## quartz (silicon dioxide) (#154), C_Si-B_Si, q = 0, S = 1/2, approximately C1 symmetry
PBEsol on HSE06 geometries results
sum of B atomic spin populations: 0.00 electrons
sum of C atomic spin populations: 0.00 electrons
sum of O atomic spin populations: 1.00 electrons
sum of Si atomic spin populations: 0.00 electrons

## h-boron nitride (#194), point defect H_i, expt. lattice, charge state 0, total spin 1/2, point group ≈ C3v
DD-PBE0 on HSE06 geometries results
remark: this charge is never the stable one
sum of B atomic spin populations: 0.08 electrons
sum of H atomic spin populations: 0.44 electrons
sum of N atomic spin populations: 0.48 electrons